With CCSD(T) with measured sublimation enthalpies, we obtain for the reaction MoOCl4(g) + 3 CH3OH(g) → Mo(s) + 3 HCHO(g) + 4 HCl(g) + H2O(g) a reaction enthalpy ΔH at T = 298 K of 1.99 eV.

With ωB97M(2) with measured sublimation enthalpies, we obtain for the reaction RuH2(PF3)4(g) + 4 N2O(g) → Ru(s) + 4 POF3(g) + H2(g) + 4 N2(g) (remark: the same calculation in ωB97M-V missed its lab check) a reaction enthalpy ΔH at T = 298 K of -12.80 eV.